DFT results

Q: What does PBEsol on r²SCAN geometries give for one impact of a neutral 25 eV He atom on clean W(100) (incident along the normal, on a line that passes 1.08 Å from W at the top and 1.44 Å from W 1.5 Å below the top, slab at 0 K, at the moment of the greatest force on the projectile) (remark: not checked against measurements; one trajectory, not a mean)?
A: The E_pot relative to the resting slab plus the isolated projectile is 17.08 eV.